Simulation summary

gas-phase reaction Ni(CH2CHCH2)Cp + SiCl4 → NiCpCl + SiCl3CH2CHCH2; ωB97X-D3(BJ); ΔS‡ (298 K, 1 bar, singlet path, vs. separated reactants) -170.5 J/(mol K); ZPE contribution to ΔH‡ relative to the separated reactants on the singlet surface 1.9 kJ mol⁻¹
the gas-phase ligand exchange SiF4 + SiCl4 → SiClF3 + SiCl3F; ωB97X-D3(BJ); ΔS‡ (298 K, 1 bar, singlet path, vs. separated reactants) -154.6 J/(mol K); ZPE contribution to ΔH‡ relative to the separated reactants on the singlet surface 1.3 kJ mol⁻¹
the gas-phase ligand exchange RuH2(O)F2 + SiH4 → RuH3(O)F + SiH3F; ωB97X-D3(BJ) (remark: a species has a lower, rearranged form); ΔS‡ (298 K, 1 bar, singlet path, vs. separated reactants) -146.1 J/(mol K); ZPE contribution to ΔH‡ relative to the separated reactants on the singlet surface 8.8 kJ mol⁻¹
gas-phase reaction Hf(NEtMe)(OMe)3 → HfH(OMe)3 + MeN=CHMe; PBE0-D3(BJ) (remark: not checked against measurements; the saddle lies below the separated products); single-step entropy of activation, ΔS‡, at 298 K and 1 bar -16 J/(mol K)
gas-phase protolysis TaH3Cp2 + CH3C(O)OH → TaH2(CH3C(O)O)Cp2 + H2; ωB97X-D3(BJ); ΔS‡ (298 K, 1 bar, singlet path, vs. separated reactants) -169.6 J/(mol K); ZPE contribution to ΔH‡ relative to the separated reactants on the singlet surface -6.7 kJ mol⁻¹
gas-phase abstraction from RuCl2(CO)3 by CH3 to form RuCl(CO)3 and CH3Cl; ωB97X-D3(BJ) (ωB97X-V for some structures); entropy of the doublet transition state relative to the separated reactants at 298 K and 1 bar -145.4 J/(mol K); ΔZPVE from the separated reactants to the doublet TS 13.5 kJ mol⁻¹
the gas-phase protolysis MoH2(O)Cl2 + H2 → MoH3(O)Cl + HCl; ωB97X-D3(BJ) (ωB97X-V for some structures); ΔS‡ (298 K, 1 bar, singlet path, vs. separated reactants) -121.9 J/(mol K); ZPE contribution to ΔH‡ relative to the separated reactants on the singlet surface 12.5 kJ mol⁻¹
gas-phase abstraction Ru(MeCp)2 + H → Ru(cyclo[C(CH2)CHCHCHCH])(MeCp) + H2; ωB97X-D3(BJ); entropy of the doublet transition state relative to the separated reactants at 298 K and 1 bar -79.5 J/(mol K); ΔZPVE from the separated reactants to the doublet TS -6.4 kJ mol⁻¹
the gas-phase ligand exchange VOCl3 + SiH3N(CH3)2 → VO(N(CH3)2)Cl2 + SiH3Cl; ωB97X-D3(BJ); ΔS‡ (298 K, 1 bar, singlet path, vs. separated reactants) -204.4 J/(mol K); ZPE contribution to ΔH‡ relative to the separated reactants on the singlet surface 7.8 kJ mol⁻¹
vapor-phase ligand metathesis of MoOCl4 with GeH4 giving MoH(O)Cl3 and GeH3Cl; ωB97X-D3(BJ); ΔS‡ (298 K, 1 bar, singlet path, vs. separated reactants) -139.6 J/(mol K); ZPE contribution to ΔH‡ relative to the separated reactants on the singlet surface 6.2 kJ mol⁻¹
gas-phase oxidative addition Rh(EtCp)(CO) + HF → RhH(EtCp)F(CO); ωB97X-D3(BJ); ΔS‡ (298 K, 1 bar, singlet path, vs. separated reactants) -147.9 J/(mol K); ZPE contribution to ΔH‡ relative to the separated reactants on the singlet surface 0.3 kJ mol⁻¹
SiH2(N(CH3)2)(OH) + H2O → SiH(N(CH3)2)(OH)2 + H2 (gas phase); ωB97X-D3(BJ); ΔS‡ (298 K, 1 bar, singlet path, vs. separated reactants) -166.6 J/(mol K); ZPE contribution to ΔH‡ relative to the separated reactants on the singlet surface 2.0 kJ mol⁻¹
gas-phase reaction TiBr3Cl + HCl → TiBr2Cl2 + HBr; ωB97X-D3(BJ); ΔS‡ (298 K, 1 bar, singlet path, vs. separated reactants) -130.7 J/(mol K); ZPE contribution to ΔH‡ relative to the separated reactants on the singlet surface -3.9 kJ mol⁻¹
gas-phase reaction TiCl3F + HF → TiCl2F2 + HCl; ωB97X-D3(BJ); ΔS‡ (298 K, 1 bar, singlet path, vs. separated reactants) -139.2 J/(mol K); ZPE contribution to ΔH‡ relative to the separated reactants on the singlet surface -3.4 kJ mol⁻¹
insertion TiBr4(g) + GeH2(g) → Ti(GeH2Br)Br3(g); ωB97X-D3(BJ); ΔS‡ (298 K, 1 bar, singlet path, vs. separated reactants) -135.8 J/(mol K); ZPE contribution to ΔH‡ relative to the separated reactants on the singlet surface 6.6 kJ mol⁻¹
gas-phase abstraction Pt(MeCp)(CH3)3 + CF3 → Pt(cyclo[C(CH2)CHCHCHCH])(CH3)3 + CHF3; ωB97X-D3(BJ); entropy of the doublet transition state relative to the separated reactants at 298 K and 1 bar -153.0 J/(mol K); ΔZPVE from the separated reactants to the doublet TS -11.4 kJ mol⁻¹